the 3rd TS for Si-Ge cleavage with OH⁻(aq) as the etching species and the Si(GeH3)(OH)2-GeH3 cluster standing in for SiGe (no further explicit waters, etchant at 1 mol/L, associative path; at this point: H transfer) was studied in ωB97M-V/SMD//B3LYP-D4, where its q_IAO(central Si) equals 1.58 e and its intrinsic atomic orbital (IAO) charge of the departing germanium equals -0.09 e.